{"formula": "Sc₃Sb₂S", "sg": "P3̄m1, trigonal", "xc": "SevenNet-l3i5 (machine-learned potential)", "elastic constant C44 [GPa]": 45.14, "Poisson's ratio (Hill average)": 0.313, "longitudinal speed of sound in a polycrystal [km/s]": 4.894, "transverse speed of sound in a polycrystal [km/s]": 2.554, "elastic Debye temperature [K]": 299.8}
{"formula": "SrMn₂F₆ (010) surface", "sg": "C2/m, monoclinic", "case": "4.1-Å-thick slab", "xc": "r2SCAN", "remark": "not the ground state", "computed band gap [eV]": 2.97}
{"formula": "Y₂C (001) surface", "sg": "Fd3̄m, cubic", "case": "12.8-Å-thick slab", "xc": "MS0", "density of states within about 0.2 eV of the Fermi level [states/eV per atom]": 0.507}
{"formula": "Rh₁₄CuAl", "sg": "P4/mmm, tetragonal", "case": "Cu_Rh⁰ (site 2 of 5), 32-atom host supercell", "xc": "optB86b-vdW", "density of states within about 0.4 eV of the Fermi level [states/eV per atom]": 1.346}
{"formula": "CoPt3", "sg": "Pm-3m", "case": "Ni substituting for Pt, 1 in 24", "xc": "r2SCAN+rVV10", "remark": "doubtful: it includes the strain energy of another functional's geometry", "substitution energy [eV]": 0.10}
{"formula": "NbMo8", "sg": "I4/mmm", "xc": "r2SCAN", "density of states within about 0.4 eV of the Fermi level [states/eV per atom]": 0.539}
{"formula": "LaTaN₂O", "sg": "Fmm2, orthorhombic", "case": "S_N (4-fold site), 1 out of 12", "xc": "r2SCAN", "substitution energy [eV]": 1.12}
{"formula": "CsMg₂Cd₂As₃", "sg": "P4̄m2, tetragonal", "xc": "PBEsol0", "computed widest gap near the Fermi level [eV]": 1.952, "computed gap between filled and empty levels [eV]": 1.952}